compound & symmetry & system & method & result \\
\hline
CeRu2Si2 & I4/mmm & - & PBEsol & density of states within about 0.2 eV of the Fermi level 1.127 states/eV per atom; spin polarisation near the Fermi level 23.06 %; largest spin moment on one atom 0.245 μB \\
Hf$_3$Ti$_2$N$_5$ & R$\bar{3}$m & under biaxial strain of -0.8% in the (0001) plane & RPBE & density of states within about 0.2 eV of the Fermi level 0.393 states/eV per atom \\